DFT results

We ran LAK on r2SCAN geometries on a Ga atom (bonded to 6 O; 2.54 Å from the defect) at interstitial H (charge -1; as a hydroxyl; nearest metals Ga at 2.4 Å, Ga at 2.5 Å, Ga at 2.7 Å, In at 2.8 Å and Ga at 2.9 Å) in amorphous form of InGaZnO$_{4}$ (remark: such values missed their lab check; a learned potential made the glass; it may ionize in a larger cell; metals trap two of the electrons, and in HSE06 such forms are almost never as stable as charge +1) and found that its quadrupole coupling C_Q of ⁷¹Ga is -18.1 MHz.